First-principles data

compound & symmetry & theory & formation energy [eV per atom] \\
\hline
ordered AlP0.25As0.75 & Pm, no. 6 & TPSS & -0.5 \\